Simulation summary

Compound; System; Method; Remark; Result
a free-standing (011) film of 7 cation layers cut from antipolar orthorhombic (Pbca) HfO2; indexed on a 10.0 × 5.2 × 5.0 Å cell, bare; one-shot HSE06 on r2SCAN+rVV10 orbitals and geometries; "this method missed its lab check; the k-mesh can miss a band edge"; ionization energy (IE) from the bulk VBM to the mean vacuum level of the two faces 7.79 eV
vacuum-separated Hf0.5Zr0.5O2 (111) slab containing 4 cation planes and constructed from the non-centrosymmetric orthorhombic structure (space group Pca2_1); polar axis along c, alternating Hf and Zr planes, 1 OH⁻ adsorbed on the positive surface and 1 H⁺ on the negative surface per 45 Å² cell; one-shot HSE06 on r2SCAN+rVV10 orbitals and geometries; "this method missed its lab check; sensitive to the arrangement of H; the k-mesh can miss a band edge"; "ionisation energy from the bulk band edge (polarisation's positive face) 7.72 eV; bulk-referenced ionization potential of the negatively polarized surface 7.25 eV"
freestanding (001)-oriented monoclinic ZrO2 (P21/c) thin film with a thickness of 8 cation layers; surface loading of 2 H2O for every 27 Å² of each face; r2SCAN+rVV10; "the same calculation in HSE06 missed its lab check; sensitive to the arrangement of H; the k-mesh can miss a band edge"; ionization energy (IE) from the bulk VBM to the mean vacuum level of the two faces 6.39 eV